Simulation summary

Task: estimate the r2SCAN meta-GGA result for Ho3Ag3Ga8 (space group Immm).
Answer: 11 component of the elastic stiffness tensor in Voigt notation 149 GPa, 12 component of the elastic stiffness tensor in Voigt notation 76.6 GPa, 13 component of the elastic stiffness tensor in Voigt notation 61.4 GPa, 22 component of the elastic stiffness tensor in Voigt notation 145 GPa, 23 component of the elastic stiffness tensor in Voigt notation 54.9 GPa and 33 component of the elastic stiffness tensor in Voigt notation 143 GPa